Relaxed structures from a DFT study of these cases:
- interstitial C in OsAl (Pm-3m)
- off-center C on Al's site in OsAl (Pm-3m)
- interstitial C next to a vacancy of Os in OsAl (Pm-3m)

They can include metastable forms and reference structures, such as a clean host or a free molecule. Learned potentials proposed many of the starting structures, and made any amorphous part.

A periodic cell (Al108COs108), relaxed in r2SCAN:
217
Lattice="8.9941 8.9941 8.9941 -8.9941 8.9941 -8.9941 -8.9941 -8.9941 8.9941" pbc="T T T"
Os -7.543 7.543 -7.495
Al -8.994 5.991 -5.958
Al -5.997 5.997 -5.998
Al -5.991 8.994 -5.958
Os -10.497 4.498 -4.486
Os -7.491 4.498 -4.486
Os -4.498 7.491 -4.486
Os -4.498 10.497 -4.486
Os -7.452 7.452 -4.44
Al -11.994 3 -2.998
Al -8.994 2.998 -2.993
Al -5.994 3 -2.998
Al -8.994 5.979 -2.969
Al -5.973 5.973 -2.965
Al -3 5.994 -2.998
Al -5.979 8.994 -2.969
Al -2.998 8.994 -2.993
Al -3 11.994 -2.998
Os -10.496 4.485 -1.484
Os -7.492 4.485 -1.484
Os -4.492 4.492 -1.488
Os -7.487 7.487 -1.484
Os -4.485 7.492 -1.484
Os -4.485 10.496 -1.484
Al -12.003 0 0.001
Al -8.994 0 -0.002
Al -5.985 0 0.001
Al -12 2.985 0.009
Al -8.994 2.987 0.007
Al -5.988 2.985 0.009
Al -2.997 2.997 0.002
Al -8.994 5.991 0.006
Al -5.991 5.991 0.008
Al -2.985 5.988 0.009
Al 0 5.985 0.001
Al -5.991 8.994 0.006
Al -2.987 8.994 0.007
Al 0 8.994 -0.002
Al -2.985 12 0.009
Al 0 12.003 0.001
Os -13.52 -1.492 1.499
Os -10.497 -1.491 1.499
Os -7.491 -1.491 1.499
Os -4.469 -1.492 1.499
Os -1.452 -1.452 1.499
C 0 0 1.499
Os -13.52 1.492 1.499
Os -10.497 1.491 1.499
Os -7.491 1.491 1.499
Os -4.469 1.492 1.499
Os -1.452 1.452 1.499
Os 1.452 1.452 1.499
Os -10.495 4.489 1.499
Os -7.493 4.489 1.499
Os -4.493 4.493 1.499
Os -1.492 4.469 1.499
Os 1.492 4.469 1.499
Os -7.493 7.493 1.499
Os -4.489 7.493 1.499
Os -1.491 7.491 1.499
Os 1.491 7.491 1.499
Os -4.489 10.495 1.499
Os -1.491 10.497 1.499
Os 1.491 10.497 1.499
Os -1.492 13.52 1.499
Os 1.492 13.52 1.499
Al -12 -2.985 2.989
Al -8.994 -2.987 2.991
Al -5.988 -2.985 2.989
Al -2.997 -2.997 2.996
Al -12.003 0 2.998
Al -8.994 0 3
Al -5.985 0 2.998
Al -3.003 0 3.036
Al -12 2.985 2.989
Al -8.994 2.987 2.991
Al -5.988 2.985 2.989
Al -2.997 2.997 2.996
Al 0 3.003 3.036
Al 2.997 2.997 2.996
Al -8.994 5.991 2.992
Al -5.991 5.991 2.99
Al -2.985 5.988 2.989
Al 0 5.985 2.998
Al 2.985 5.988 2.989
Al -5.991 8.994 2.992
Al -2.987 8.994 2.991
Al 0 8.994 3
Al 2.987 8.994 2.991
Al -2.985 12 2.989
Al 0 12.003 2.998
Al 2.985 12 2.989
Al 0 0 3.427
Os -10.497 -1.497 4.498
Os -7.491 -1.497 4.498
Os -4.496 -1.503 4.508
Os -10.497 1.497 4.498
Os -7.491 1.497 4.498
Os -4.496 1.503 4.508
Os -10.496 4.485 4.482
Os -7.492 4.485 4.482
Os -4.492 4.492 4.486
Os -1.503 4.496 4.508
Os 1.503 4.496 4.508
Os -7.487 7.487 4.482
Os -4.485 7.492 4.482
Os -1.497 7.491 4.498
Os 1.497 7.491 4.498
Os -4.485 10.496 4.482
Os -1.497 10.497 4.498
Os 1.497 10.497 4.498
Os -1.542 -1.542 4.554
Os -1.542 1.542 4.554
Os 1.542 1.542 4.554
Al -8.994 -2.998 5.991
Al -5.994 -3 5.996
Al -3.021 -3.021 6.029
Al -8.994 0 5.996
Al -5.997 0 6.001
Al -3.015 0 6.025
Al -8.994 2.998 5.991
Al -5.994 3 5.996
Al -3.021 3.021 6.029
Al 0 3.015 6.025
Al 3.021 3.021 6.029
Al -8.994 5.979 5.967
Al -5.973 5.973 5.963
Al -3 5.994 5.996
Al 0 5.997 6.001
Al 3 5.994 5.996
Al -5.979 8.994 5.967
Al -2.998 8.994 5.991
Al 0 8.994 5.996
Al 2.998 8.994 5.991
Al 0 0 6.059
Os -7.452 7.452 7.438
Os -10.497 -4.498 7.484
Os -7.491 -4.498 7.484
Os -4.502 -4.502 7.506
Os -10.491 -1.503 7.495
Os -7.497 -1.503 7.495
Os -4.509 -1.502 7.51
Os -1.507 -1.507 7.51
Os -10.491 1.503 7.495
Os -7.497 1.503 7.495
Os -4.509 1.502 7.51
Os -1.507 1.507 7.51
Os 1.507 1.507 7.51
Os -10.497 4.498 7.484
Os -7.491 4.498 7.484
Os -4.502 4.502 7.506
Os -1.502 4.509 7.51
Os 1.502 4.509 7.51
Os 4.502 4.502 7.506
Os -4.498 7.491 7.484
Os -1.503 7.497 7.495
Os 1.503 7.497 7.495
Os 4.498 7.491 7.484
Os -4.498 10.497 7.484
Os -1.503 10.491 7.495
Os 1.503 10.491 7.495
Os 4.498 10.497 7.484
Al -8.994 -5.991 8.957
Al -5.997 -5.997 8.996
Al -6.009 -3.006 9.003
Al -3.003 -3.003 9.002
Al -6.008 0 9.001
Al -3.003 0 9
Al 0 0 8.997
Al -6.009 3.006 9.003
Al -3.003 3.003 9.002
Al 0 3.003 9
Al 3.003 3.003 9.002
Al -8.994 5.991 8.957
Al -5.997 5.997 8.996
Al -3.006 6.009 9.003
Al 0 6.008 9.001
Al 3.006 6.009 9.003
Al 5.997 5.997 8.996
Al -5.991 8.994 8.957
Al 5.991 8.994 8.957
Os -4.501 -4.501 10.493
Os -4.505 -1.501 10.493
Os -1.501 -1.501 10.493
Os -4.505 1.501 10.493
Os -1.501 1.501 10.493
Os 1.501 1.501 10.493
Os -4.501 4.501 10.493
Os -1.501 4.505 10.493
Os 1.501 4.505 10.493
Os 4.501 4.501 10.493
Al -3.003 -3.003 11.984
Al -3.003 0 11.987
Al 0 0 11.989
Al -3.003 3.003 11.984
Al 0 3.003 11.987
Al 3.003 3.003 11.984
Os -4.502 -4.502 13.48
Os -4.509 -1.502 13.476
Os -1.507 -1.507 13.476
Os -4.509 1.502 13.476
Os -1.507 1.507 13.476
Os 1.507 1.507 13.476
Os -4.502 4.502 13.48
Os -1.502 4.509 13.476
Os 1.502 4.509 13.476
Os 4.502 4.502 13.48
Al 0 0 14.927
Al -3.021 -3.021 14.957
Al -3.015 0 14.961
Al -3.021 3.021 14.957
Al 0 3.015 14.961
Al 3.021 3.021 14.957
Os -1.542 -1.542 16.432
Os -1.542 1.542 16.432
Os 1.542 1.542 16.432
Al 0 0 17.559

A periodic cell (Al107COs108), relaxed in r2SCAN:
216
Lattice="8.9941 8.9941 8.9941 -8.9941 8.9941 -8.9941 -8.9941 -8.9941 8.9941" pbc="T T T"
Al -6.02 9.016 -6.02
Os -4.491 4.496 -4.491
Os -7.494 7.497 -4.527
Os -4.509 7.503 -4.509
Os -4.509 10.49 -4.509
Al -11.991 3 -3
Al -5.998 3 -3
Al -2.977 2.983 -2.977
Al -8.994 6.004 -3.011
Al -6.002 6.002 -3.007
Al -3.006 6.011 -3.006
Al -8.994 8.988 -3.008
Al -6.006 8.991 -3.005
Al -3.004 8.991 -3.004
Al -3.016 11.973 -3.016
Al -2.994 14.991 -2.994
Os -13.492 1.51 -1.498
Os -10.498 1.5 -1.494
Os -7.49 1.5 -1.494
Os -4.496 1.51 -1.498
Os -10.491 4.501 -1.503
Os -7.498 4.501 -1.503
Os -4.497 4.502 -1.508
Os -1.507 4.513 -1.507
Os -10.49 7.495 -1.502
Os -7.498 7.495 -1.502
Os -4.505 7.499 -1.5
Os -1.502 7.494 -1.502
Os -4.504 10.485 -1.501
Os -1.504 10.487 -1.504
Os -4.494 13.488 -1.501
Os -1.526 13.46 -1.526
Os -1.443 1.506 -1.443
Os -1.428 16.537 -1.428
Al -14.967 0.029 0
Al -8.994 0.001 0
Al -3.021 0.029 0
Al -11.992 3.01 0
Al -8.994 3 0
Al -5.996 3.01 0
Al -3.003 3.019 0
Al 0 3.072 0
Al -11.99 5.995 0
Al -8.994 5.998 0
Al -5.998 5.995 0
Al -3.006 6.002 0
Al 0 6.001 0
Al -6.006 8.994 0
Al -2.999 8.991 0
Al 0 8.993 0
Al -5.997 11.989 0
Al -3.008 11.977 0
Al 0 11.964 0
Al 0 14.7 0
Al -2.994 14.978 0
C 0 16.782 0
Os -1.443 1.506 1.443
Os 1.443 1.506 1.443
Os -1.428 16.537 1.428
Os 1.428 16.537 1.428
Os -13.521 -1.497 1.5
Os -4.468 -1.497 1.5
Os -13.492 1.51 1.498
Os -10.498 1.5 1.494
Os -7.49 1.5 1.494
Os -4.496 1.51 1.498
Os -10.491 4.501 1.503
Os -7.498 4.501 1.503
Os -4.497 4.502 1.508
Os -1.507 4.513 1.507
Os 1.507 4.513 1.507
Os -10.49 7.495 1.502
Os -7.498 7.495 1.502
Os -4.505 7.499 1.5
Os -1.502 7.494 1.502
Os 1.502 7.494 1.502
Os -4.504 10.485 1.501
Os -1.504 10.487 1.504
Os 1.504 10.487 1.504
Os -4.494 13.488 1.501
Os -1.526 13.46 1.526
Os 1.526 13.46 1.526
Al -12.001 -2.992 2.992
Al -5.987 -2.992 2.992
Al -11.999 -0.003 2.988
Al -8.994 0 2.988
Al -5.989 -0.003 2.988
Al -2.974 0.022 2.974
Al 0 0.029 3.021
Al -11.991 3 3
Al -8.994 2.995 2.997
Al -5.998 3 3
Al -2.977 2.983 2.977
Al 0 3.019 3.003
Al 2.977 2.983 2.977
Al -8.994 6.004 3.011
Al -6.002 6.002 3.007
Al -3.006 6.011 3.006
Al 0 6.002 3.006
Al 3.006 6.011 3.006
Al -8.994 8.988 3.008
Al -6.006 8.991 3.005
Al -3.004 8.991 3.004
Al 0 8.991 2.999
Al 3.004 8.991 3.004
Al -3.016 11.973 3.016
Al 0 11.977 3.008
Al 3.016 11.973 3.016
Al -2.994 14.991 2.994
Al 0 14.978 2.994
Al 2.994 14.991 2.994
Os -10.502 -4.492 4.497
Os -7.486 -4.492 4.497
Os -4.503 -4.499 4.503
Os -10.494 -1.496 4.489
Os -7.494 -1.496 4.489
Os -4.486 -1.491 4.486
Os -1.5 -1.497 4.468
Os -10.495 1.491 4.49
Os -7.493 1.491 4.49
Os -4.486 1.496 4.486
Os -1.498 1.51 4.496
Os 1.498 1.51 4.496
Os -10.495 4.494 4.5
Os -7.493 4.494 4.5
Os -4.491 4.496 4.491
Os -1.508 4.502 4.497
Os 1.508 4.502 4.497
Os 4.491 4.496 4.491
Os -7.494 7.497 4.527
Os -4.509 7.503 4.509
Os -1.5 7.499 4.505
Os 1.5 7.499 4.505
Os 4.509 7.503 4.509
Os -4.509 10.49 4.509
Os -1.501 10.485 4.504
Os 1.501 10.485 4.504
Os 4.509 10.49 4.509
Os -1.501 13.488 4.494
Os 1.501 13.488 4.494
Al -8.994 -5.975 5.991
Al -6.018 -6.011 6.018
Al -8.994 -2.992 5.988
Al -5.988 -2.983 5.988
Al -2.992 -2.992 5.987
Al -8.994 -0.003 5.995
Al -5.99 -0.003 5.99
Al -2.988 -0.003 5.989
Al -8.994 2.983 5.986
Al -5.978 2.979 5.978
Al -3 3 5.998
Al 0 3.01 5.996
Al 3 3 5.998
Al -8.994 5.984 6
Al -6 5.997 6
Al -3.007 6.002 6.002
Al 0 5.995 5.998
Al 3.007 6.002 6.002
Al -6.02 9.016 6.02
Al -3.005 8.991 6.006
Al 0 8.994 6.006
Al 3.005 8.991 6.006
Al 6.02 9.016 6.02
Al 0 11.989 5.997
Os -7.487 -4.481 7.487
Os -4.497 -4.492 7.486
Os -7.493 -1.5 7.493
Os -4.489 -1.496 7.494
Os -7.49 1.493 7.49
Os -4.49 1.491 7.493
Os -1.494 1.5 7.49
Os 1.494 1.5 7.49
Os -7.468 4.465 7.468
Os -4.5 4.494 7.493
Os -1.503 4.501 7.498
Os 1.503 4.501 7.498
Os -4.527 7.497 7.494
Os -1.502 7.495 7.498
Os 1.502 7.495 7.498
Os 4.527 7.497 7.494
Os -7.551 -7.488 7.551
Os -7.566 7.543 7.566
Al -5.991 -5.975 8.994
Al -5.988 -2.992 8.994
Al -5.995 -0.003 8.994
Al -2.988 0 8.994
Al 0 0.001 8.994
Al -5.986 2.983 8.994
Al -2.997 2.995 8.994
Al 0 3 8.994
Al -6 5.984 8.994
Al -3.011 6.004 8.994
Al 0 5.998 8.994
Al 3.011 6.004 8.994
Al -3.008 8.988 8.994
Al 3.008 8.988 8.994
Os -4.497 -4.492 10.502
Os -4.489 -1.496 10.494
Os -4.49 1.491 10.495
Os -1.494 1.5 10.498
Os 1.494 1.5 10.498
Os -4.5 4.494 10.495
Os -1.503 4.501 10.491
Os 1.503 4.501 10.491
Os -1.502 7.495 10.49
Os 1.502 7.495 10.49
Al -2.992 -2.992 12.001
Al -2.988 -0.003 11.999
Al -3 3 11.991
Al 0 3.01 11.992
Al 3 3 11.991
Al 0 5.995 11.99
Os -1.5 -1.497 13.521
Os -1.498 1.51 13.492
Os 1.498 1.51 13.492
Al 0 0.029 14.967

A periodic cell (Al107COs108), relaxed in r2SCAN:
216
Lattice="8.9941 8.9941 8.9941 -8.9941 8.9941 -8.9941 -8.9941 -8.9941 8.9941" pbc="T T T"
Al -9 6.003 -6.003
Al -8.984 8.998 -5.969
Os -10.488 4.502 -4.503
Os -7.504 4.499 -4.497
Os -4.483 4.486 -4.484
Os -7.484 7.494 -4.505
Os -7.489 10.489 -4.504
Al -14.944 3.043 -3.032
Al -11.981 3.006 -3.004
Al -8.997 3.001 -3.002
Al -6.015 3.01 -3.009
Al -2.999 2.988 -2.988
Al -11.983 6.003 -3.002
Al -8.996 6.01 -3.005
Al -5.998 5.998 -2.999
Al -5.992 8.994 -2.998
Al -2.992 8.996 -2.993
Al -2.992 12 -2.993
Os -16.43 1.515 -1.515
Os -7.501 1.505 -1.503
Os -4.531 1.52 -1.516
Os -13.476 4.509 -1.499
Os -10.489 4.503 -1.5
Os -7.504 4.504 -1.5
Os -4.503 4.499 -1.503
Os -1.502 4.477 -1.494
Os -7.494 7.499 -1.496
Os -4.494 7.494 -1.496
Os -1.501 7.493 -1.494
Os -4.493 10.497 -1.498
Os -1.499 10.496 -1.496
Os -1.491 1.444 -1.443
Al -14.847 0.013 0.013
Al -11.979 0.014 0.014
Al -8.994 0.003 0.003
Al -6.024 0 0
Al -3.246 0.006 0.006
Al -14.959 3.011 0.018
Al -11.989 2.996 -0.009
Al -8.997 2.999 0
Al -6.012 3.01 -0.002
Al -3.028 3.003 -0.002
Al -8.997 6.005 0
Al -6.001 5.999 -0.001
Al -2.995 5.987 0.001
Al -0.004 5.989 0
Al -5.994 8.998 0
Al -2.995 8.996 0
Al -0.003 8.996 0.003
Al -2.986 12.009 -0.007
Al -0.017 11.998 0.015
C -1.175 0.109 0.109
Os -1.491 -1.443 1.444
Os -16.513 1.435 1.435
Os -16.43 -1.515 1.515
Os -7.501 -1.503 1.505
Os -4.531 -1.516 1.52
Os -13.47 1.518 1.518
Os -10.49 1.507 1.507
Os -7.5 1.508 1.508
Os -4.539 1.528 1.528
Os -1.517 1.515 1.515
Os -13.481 4.499 1.504
Os -10.494 4.498 1.498
Os -7.504 4.503 1.496
Os -4.507 4.499 1.5
Os -1.509 4.478 1.505
Os -7.497 7.502 1.496
Os -4.493 7.494 1.491
Os -1.502 7.492 1.5
Os 1.498 7.491 1.497
Os -7.493 10.49 1.503
Os -4.49 10.501 1.495
Os -1.504 10.497 1.501
Os -1.505 13.516 1.502
Al -14.944 -3.032 3.043
Al -11.981 -3.004 3.006
Al -8.997 -3.002 3.001
Al -6.015 -3.009 3.01
Al -2.999 -2.988 2.988
Al -14.959 0.018 3.011
Al -11.989 -0.009 2.996
Al -8.997 0 2.999
Al -6.012 -0.002 3.01
Al -3.028 -0.002 3.003
Al -11.977 3.011 3.011
Al -8.99 3.011 3.011
Al -6.022 3.023 3.023
Al -3.03 3.018 3.018
Al 0.025 2.98 2.98
Al 2.985 2.983 2.983
Al -9.009 5.991 2.995
Al -5.986 5.986 2.988
Al -3.001 5.997 3
Al -0.003 5.986 2.986
Al 2.994 5.993 2.993
Al -5.975 9.008 2.991
Al -3.002 8.987 3.001
Al 0 8.996 2.988
Al 2.991 8.994 2.993
Al -2.993 12 2.993
Al 0.006 12.008 2.978
Al 2.996 12 2.996
Os -7.482 7.491 4.447
Os -10.488 -4.503 4.502
Os -7.504 -4.497 4.499
Os -4.483 -4.484 4.486
Os -13.476 -1.499 4.509
Os -10.489 -1.5 4.503
Os -7.504 -1.5 4.504
Os -4.503 -1.503 4.499
Os -1.502 -1.494 4.477
Os -13.481 1.504 4.499
Os -10.494 1.498 4.498
Os -7.504 1.496 4.503
Os -4.507 1.5 4.499
Os -1.509 1.505 4.478
Os -10.487 4.507 4.507
Os -7.499 4.522 4.522
Os -4.503 4.509 4.509
Os -1.493 4.49 4.49
Os 1.493 4.487 4.487
Os 4.486 4.486 4.486
Os -10.488 7.477 4.538
Os -4.504 7.487 4.506
Os -1.491 7.494 4.489
Os 1.49 7.493 4.488
Os 4.482 7.493 4.489
Os -7.468 10.483 4.534
Os -4.484 10.496 4.492
Os -1.493 10.499 4.484
Os 1.492 10.496 4.487
Os 4.486 10.496 4.493
Al -8.978 8.98 5.925
Al -9 -6.003 6.003
Al -11.983 -3.002 6.003
Al -8.996 -3.005 6.01
Al -5.998 -2.999 5.998
Al -8.997 0 6.005
Al -6.001 -0.001 5.999
Al -2.995 0.001 5.987
Al -0.004 0 5.989
Al -9.009 2.995 5.991
Al -5.986 2.988 5.986
Al -3.001 3 5.997
Al -0.003 2.986 5.986
Al 2.994 2.993 5.993
Al -8.958 6.023 6.023
Al -6.006 6.015 6.015
Al -2.978 5.983 5.983
Al -0.001 5.99 5.99
Al 2.979 5.983 5.983
Al 5.957 5.974 5.974
Al -5.976 8.963 5.994
Al -2.983 9.003 5.977
Al -0.001 8.996 5.991
Al 2.982 8.993 5.988
Al 5.96 9.005 5.982
Os -7.484 -4.505 7.494
Os -7.494 -1.496 7.499
Os -4.494 -1.496 7.494
Os -1.501 -1.494 7.493
Os -7.497 1.496 7.502
Os -4.493 1.491 7.494
Os -1.502 1.5 7.492
Os 1.498 1.497 7.491
Os -7.482 4.447 7.491
Os -10.488 4.538 7.477
Os -4.504 4.506 7.487
Os -1.491 4.489 7.494
Os 1.49 4.488 7.493
Os 4.482 4.489 7.493
Os -4.44 7.489 7.489
Os -1.487 7.494 7.494
Os 1.485 7.49 7.49
Os 4.462 7.474 7.474
Os 7.464 7.507 7.507
Os -4.495 10.497 7.469
Os -1.495 10.495 7.491
Os -8.421 8.532 8.532
Al -8.984 -5.969 8.998
Al -5.992 -2.998 8.994
Al -2.992 -2.993 8.996
Al -5.994 0 8.998
Al -2.995 0 8.996
Al -0.003 0.003 8.996
Al -5.975 2.991 9.008
Al -3.002 3.001 8.987
Al 0 2.988 8.996
Al 2.991 2.993 8.994
Al -8.978 5.925 8.98
Al -5.976 5.994 8.963
Al -2.983 5.977 9.003
Al -0.001 5.991 8.996
Al 2.982 5.988 8.993
Al 5.96 5.982 9.005
Os -7.489 -4.504 10.489
Os -4.493 -1.498 10.497
Os -1.499 -1.496 10.496
Os -7.493 1.503 10.49
Os -4.49 1.495 10.501
Os -1.504 1.501 10.497
Os -7.468 4.534 10.483
Os -4.484 4.492 10.496
Os -1.493 4.484 10.499
Os 1.492 4.487 10.496
Os 4.486 4.493 10.496
Os -4.495 7.469 10.497
Os -1.495 7.491 10.495
Al -2.992 -2.993 12
Al -2.986 -0.007 12.009
Al -0.017 0.015 11.998
Al -2.993 2.993 12
Al 0.006 2.978 12.008
Al 2.996 2.996 12
Os -1.505 1.502 13.516

A periodic cell (Al108COs107), relaxed in r2SCAN:
216
Lattice="8.9941 8.9941 8.9941 -8.9941 8.9941 -8.9941 -8.9941 -8.9941 8.9941" pbc="T T T"
Os -7.604 7.618 -7.495
Al -6.002 5.997 -5.999
Al -6.025 9.025 -5.971
Al -8.997 5.992 -5.949
Os -10.496 4.494 -4.481
Os -7.491 4.497 -4.486
Os -7.453 7.472 -4.451
Os -4.509 7.495 -4.493
Os -4.522 10.499 -4.501
Al -12.003 2.993 -2.991
Al -8.993 2.998 -2.993
Al -5.993 3.001 -2.998
Al -8.988 5.988 -2.976
Al -5.979 5.98 -2.969
Al -3.003 5.991 -2.998
Al -5.965 8.976 -2.952
Al -3.01 8.999 -3.003
Al -3.008 11.987 -3.005
Os -13.516 1.505 -1.495
Os -10.496 4.489 -1.491
Os -7.491 4.486 -1.486
Os -4.49 4.491 -1.489
Os -7.488 7.485 -1.474
Os -4.477 7.484 -1.478
Os -4.483 10.494 -1.476
Al -15.019 0.031 -0.025
Al -11.994 2.995 -0.002
Al -8.994 2.988 0.004
Al -5.987 2.983 0.011
Al -2.997 2.992 0.002
Al -8.996 5.988 0.006
Al -5.988 5.987 0.009
Al -2.972 5.973 0.018
Al -5.987 8.99 0.011
Al -2.984 8.991 0.007
Al -2.983 12.002 0.01
Os -13.555 -1.463 1.499
Os -10.498 -1.488 1.499
Os -7.495 -1.494 1.499
Os -4.47 -1.483 1.499
C -0.091 -0.091 1.499
Os -1.376 1.39 1.499
Os -13.475 1.491 1.499
Os -10.489 1.49 1.499
Os -7.499 1.491 1.499
Os -4.474 1.481 1.499
Os -1.463 4.433 1.499
Os -10.493 4.489 1.499
Os -7.493 4.49 1.499
Os -4.491 4.488 1.499
Os 1.491 4.513 1.499
Os -7.492 7.487 1.499
Os -4.482 7.487 1.499
Os -1.488 7.49 1.499
Os 1.49 7.499 1.499
Os -4.484 10.493 1.499
Os -1.494 10.494 1.499
Os 1.491 10.489 1.499
Os -1.483 13.518 1.499
Os 1.481 13.514 1.499
Al -12.015 -2.972 2.98
Al -8.997 -2.984 2.991
Al -5.986 -2.983 2.988
Al -3.007 -3.007 3.013
Al -12 -0.01 3.01
Al -8.995 -0.002 3.004
Al -5.992 -0.001 3.003
Al -3.002 -0.003 3.045
Al -11.994 2.995 3
Al -8.994 2.988 2.994
Al -5.987 2.983 2.987
Al -2.997 2.992 2.996
Al 0.031 2.97 3.023
Al -8.996 5.988 2.992
Al -5.988 5.987 2.989
Al -2.972 5.973 2.98
Al -0.01 5.988 3.01
Al 2.995 5.995 3
Al -5.987 8.99 2.987
Al -2.984 8.991 2.991
Al -0.002 8.993 3.004
Al 2.988 8.994 2.994
Al -2.983 12.002 2.988
Al -0.001 11.996 3.003
Al 2.983 12.001 2.987
Al 0.045 0.045 3.412
Os -10.504 -4.477 4.476
Os -10.498 -1.503 4.503
Os -7.493 -1.502 4.502
Os -4.5 -1.502 4.513
Os -1.531 -1.531 4.545
Os -10.495 1.497 4.5
Os -7.494 1.497 4.501
Os -4.497 1.503 4.508
Os -1.522 1.542 4.543
Os -10.496 4.489 4.489
Os -7.491 4.486 4.484
Os -4.49 4.491 4.487
Os -1.5 4.485 4.502
Os 1.505 4.472 4.493
Os -7.488 7.485 4.472
Os -4.477 7.484 4.476
Os -1.503 7.49 4.503
Os 1.497 7.494 4.5
Os 4.489 7.492 4.489
Os -4.483 10.494 4.474
Os -1.502 10.496 4.502
Os 1.497 10.495 4.501
Os 1.556 1.556 4.626
Al -5.965 8.976 5.95
Al -8.99 -3.01 6.001
Al -6.001 -3.008 6.003
Al -3.017 -3.017 6.022
Al -8.996 -0.002 5.996
Al -5.996 0.001 6.001
Al -3.006 0.006 6.018
Al -8.993 2.998 5.991
Al -5.993 3.001 5.996
Al -3.014 3.015 6.025
Al -0.018 3.029 6.043
Al 3.04 3.04 6.049
Al -8.988 5.988 5.974
Al -5.979 5.98 5.967
Al -3.003 5.991 5.996
Al 0.004 5.985 5.992
Al 2.993 5.986 5.989
Al -3.01 8.999 6.001
Al -0.002 8.992 5.996
Al 2.998 8.995 5.991
Al -0.009 -0.009 6.064
Os -7.453 7.472 7.45
Os -10.494 -4.509 7.491
Os -7.489 -4.522 7.5
Os -4.503 -4.503 7.509
Os -10.497 -1.504 7.489
Os -7.498 -1.5 7.493
Os -4.505 -1.502 7.503
Os -1.51 -1.51 7.512
Os -10.496 1.501 7.49
Os -7.497 1.501 7.491
Os -4.508 1.503 7.508
Os -1.509 1.506 7.52
Os 1.505 1.505 7.529
Os -10.496 4.494 7.479
Os -7.491 4.497 7.484
Os -4.503 4.504 7.505
Os -1.51 4.517 7.516
Os 1.5 4.511 7.518
Os 4.505 4.505 7.507
Os -4.509 7.495 7.491
Os -1.504 7.491 7.489
Os 1.501 7.492 7.49
Os 4.494 7.492 7.479
Os -1.5 10.491 7.493
Os 1.501 10.491 7.491
Os 4.497 10.497 7.484
Al -8.997 5.992 8.947
Al 5.992 8.991 8.947
Al -8.963 -6.025 8.969
Al -6.012 -6.012 9.019
Al -9.004 -3.006 8.982
Al -5.999 -2.999 8.992
Al -3.009 -3.009 9.006
Al -8.996 -0.001 8.988
Al -6.006 0 8.998
Al -3.006 -0.002 9
Al -0.003 -0.003 9.002
Al -8.995 3.002 8.989
Al -6.011 3.007 9.005
Al -3.007 3.006 9.003
Al -0.004 3.007 9.005
Al 3.004 3.004 9.006
Al -6.002 5.997 8.997
Al -3.021 6.022 9.012
Al -0.003 6.01 9.001
Al 3.008 6.011 9.004
Al 5.987 5.987 8.979
Al -3.006 8.984 8.982
Al -0.001 8.992 8.988
Al 3.002 8.993 8.989
Os -4.516 -4.516 10.493
Os -4.505 -1.499 10.493
Os -1.506 -1.506 10.493
Os -4.504 1.501 10.493
Os -1.507 1.502 10.493
Os 1.5 1.5 10.493
Os -4.506 4.503 10.493
Os -1.507 4.512 10.493
Os 1.499 4.51 10.493
Os 4.5 4.5 10.493
Os 7.482 7.482 10.493
Al -6.012 -6.012 11.967
Al -3.009 -3.009 11.98
Al -3.006 -0.002 11.987
Al -0.003 -0.003 11.984
Al -3.007 3.006 11.983
Al -0.004 3.007 11.982
Al 3.004 3.004 11.98
Os -4.503 -4.503 13.478
Os -1.51 -1.51 13.474
Os -4.508 1.503 13.478
Os -1.509 1.506 13.467
Os 1.505 1.505 13.458
Os -4.503 4.504 13.481
Os 1.5 4.511 13.468
Os 4.505 4.505 13.479
Al -0.009 -0.009 14.922
Al -0.018 3.029 14.944
Al 3.04 3.04 14.937
Al -3.017 -3.017 14.964
Al -3.006 0.006 14.968
Al -3.014 3.015 14.961
Os -1.531 -1.531 16.442
Os -1.522 1.542 16.444
Os 1.556 1.556 16.36
Al 0.045 0.045 17.574
